* hydroxylated (101) face of α-cristobalite SiO₂ with 4.9 OH nm⁻² present as single silanols, band of the skeletal bend at Mo bonded to five C and O (mixed with the skeletal bend at C bonded to Mo and O; 2 modes per cell) at the reacting site after the step Mo(CO)6 → Mo(CO)5* + CO, 1.6 nm² cell: rev-vdW-DF2 (remark: such values missed their lab check in r2SCAN+rVV10; the product may have lower forms) harmonic band position averaged over modes with intensities as weights 618 1/cm
* ferroelectric orthorhombic HfO₂, nitrogen-for-oxygen substitution next to a silicon-for-hafnium substitution, charge -1, at a 4-fold site of O, C1 symmetry, local vibrational mode: the highest of 3: PBEsol at r²SCAN's lattice (remark: its lab check passed, but had no case like this; the structure may be metastable in r2SCAN) harmonic vibrational frequency 850 1/cm
* Si(111) surface with all other sites capped by H, band of the scissor of SiH2 bonded to two Si (one mode per cell) at the reacting site after the step Si2H6(g) → Si2H5* + H* (at two neighbouring top atoms (bare Si and bare Si)), 1.2 nm² cell: rev-vdW-DF2 (remark: the product may have lower forms) harmonic frequency 881 1/cm
* amorphous Si3N4 with 4.3 NH2 and 4.3 NH per nm², band of the rock of CH3 bonded to N (the 4th highest in wavenumber of 4 such; 5 modes per cell) at the reacting site after the step N-H* + Hf(NMe2)4 → N-Hf(NMe2)3* + HNMe2, 1.2 nm² cell: DFT (PBEsol) (remark: such values missed their lab check in r2SCAN+rVV10; one small patch, and a learned potential made the glass; the product may have lower forms) harmonic band position averaged over modes with intensities as weights 1042 1/cm